DFT results

| formula | space group | case | theory | remark | result |
|---|---|---|---|---|---|
| strontium zinc tungstate(101) surface | I4/m | terminated by half a plane of Zn over O | r2SCAN | - | E_surf 1.06 J m-2 |
| SrAlO(BO₃) | Pccn | (010)-oriented surface, terminated by O over Sr, O and B | r2SCAN | - | E_surf 0.43 J m-2 |
| Ca₂GeS₄(100) surface | Pnma | terminated by Ca over 2 S | r2SCAN+rVV10 | - | occupied surface-state energy relative to the VBM 0.80 eV; direction-averaged surface stress (tensile positive) -1.4 N/m |
| zincblende gallium(III) phosphide | - | migration of the Ge(Ga)–v(Ga) pair, 2- charge state | r2SCAN | this method missed its lab check | migration barrier in all three dimensions 2.31 eV |
| wurtzite aluminium nitride | - | Au diffusing interstitially, 1+ charge state | r2SCAN | - | migration barrier in the (0 0 1) plane 1.15 eV; upper-bound migration barrier for 3D percolation 1.41 eV |
| calcium triphosphide | P1̄ | neutral Ca vacancy defect (v(Ca)), Ca-rich conditions | r2SCAN | - | formation energy E_f 4.11 eV |
| BaMo(PO₄)₂(110) surface | P1̄ | terminated by O over O | r2SCAN+U | - | E_surf 0.73 J m-2 |
| bixbyite In2O3 | Ia-3 | Si on In's site next to a vacancy of In | r2SCAN | the host may rearrange around Si_In–v_In(+1) | pair binding energy (positive = bound) for Si(In)⁺¹ + v(In)⁰ -> (Si(In)–v(In))⁺¹ 1.19 eV |
| hexagonal lanthanum(III) oxide | - | complex formed by N on the O site and H in an interstitial position (N(O)–Hᵢ) | PBE0 | the host may rearrange around N_O–H_i(+2); the host may rearrange around N_O(+1) | pair binding energy (positive = bound) for N(O)⁺¹ + Hᵢ⁺¹ -> (N(O)–Hᵢ)⁺² 0.54 eV |
| Ni₂SnP(201) surface | Pnma | terminated by Sn over Ni | r2SCAN | - | work function 4.71 eV |
| SrCaNF | R3m | O on the F site (O(F)) | HSE06 | further charges may be stable | (0/-1) defect level above the top of the valence band 0.53 eV; (0/-1) defect level below the bottom of the conduction band 2.33 eV |
| PtO₂N₂ | R3̄m | O vacancy defect (v(O)), chemical potentials set by the host's decomposition products | r2SCAN+rVV10 with HSE06 band edges | - | ΔEf(q = 0) with the Fermi energy at the VBM 1.46 eV; ΔEf(q = -1) with the Fermi energy at the VBM 3.78 eV; ΔEf(q = -2) with the Fermi energy at the VBM 7.09 eV |